RuTi in #221, point defect C_i, energetically preferred site, C with 2 Ru and 4 Ti neighbors / DFT-r2SCAN / shortest carbon-ruthenium distance 1.91 Å / shortest carbon-titanium distance 2.12 Å / distance from C to the nearest ideal Ru lattice site 1.53 Å